{"compound": "ZrSnGe", "space_group": "Cmcm", "method": "DFT-r2SCAN", "crystallographic density Dx [g/cc]": 7.59, "energy above the convex hull of competing phases [meV atom⁻¹]": 99, "crystal binding energy relative to isolated atoms [eV atom⁻¹]": 4.76, "total density of states (TDOS) at EF [per eV per atom]": 0.25}
{"compound": "MgZn2Se3", "space_group": "Imm2", "method": "DFT-r2SCAN", "crystallographic density Dx [g/cc]": 4.54, "energy above the convex hull of competing phases [meV atom⁻¹]": 13, "crystal binding energy relative to isolated atoms [eV atom⁻¹]": 3.08}